Simulation summary

## BaLaNi2Bi2 (P-3m1)
HSE06 results
energy of formation: -0.68 eV/atom

## BaZn2PtAu (I4mm)
r2SCAN results
energy of formation: -0.62 eV/atom

## ordered Cd0.6Hg0.4S0.6Se0.4 (R3m)
PBEsol results
energy of formation: -0.43 eV/atom

## ordered Mn2FeGe0.5Si0.5 (P-4m2)
PET-OMat-S (machine-learned potential) results
energy of formation: -0.26 eV/atom

## ordered Cd0.75Zn0.25Te (Pm)
AM05 results
remark: doubtful: it includes the strain energy of another functional's geometry
energy of formation: -0.40 eV/atom

## ordered In0.4Ga0.4Al0.2Sb (Imm2)
r2SCAN+D3(BJ)-ATM results
energy of formation: -0.21 eV/atom

## FrTl2NbS4 (I-42m)
r2SCAN results
energy of formation: -1.02 eV/atom

## CdHgZn5O7 (R3m)
HSE06 results
energy of formation: -1.21 eV/atom

## TiMo2Si6 (C222)
r2SCAN+SOC results
energy of formation: -0.47 eV/atom

## La2OCl (R-3m)
HSE06 results
energy of formation: -2.23 eV/atom

## LaPdHgGa2 (I-4m2)
PBEsol results
energy of formation: -0.63 eV/atom

## MgPbSn2Te4 (P2/m)
r2SCAN-L results
remark: doubtful: it includes the strain energy of another functional's geometry
energy of formation: -0.46 eV/atom

## MgZrAuPd (F-43m)
PBEsol+SOC results
energy of formation: -0.66 eV/atom

## MoBiAs (Cmc21)
HSE06 results
energy of formation: 0.21 eV/atom

## VPt2S6 (C2/m)
rVV10 results
energy of formation: -0.56 eV/atom

## Sn2Mo2CGe3 (Pmm2)
PBEsol results
energy of formation: 0.65 eV/atom